Within mBEEF, the (10-10) surface of MgSc2B6 (P6/mmm) (4.7 Å film) is found to have a work function of 4.34 eV.

Pd2TiSc (110) (P4/mmm) (8.9 Å thick) was studied in DFT-PBEsol, where its work function equals 3.79 eV.

The (001) surface of Mg4In4Sn (I4/mmm) (6.6 Å film) was studied in r2SCAN+SOC, where its work function equals 4.05 eV.

NiPt2Fe (100) (I-4m2) (9.3 Å thick) was studied in DFT-r2SCAN, where its work function equals 4.90 eV.